First-principles data

According to GGA-PBEsol, ordered Ge₀.₈₇₅Si₀.₁₂₅ (R3, #146) has a unit cell dimension a of 9.752 angstrom and a c-axis length of 5.993 angstrom.

According to PET-OMAD-S+D3(BJ) (machine-learned potential), S-site P (P_{S}) (4-fold site) in PbSbS₂Br (C2/m, #12) (1 out of 12) has an energy of substitution of 1.68 eV.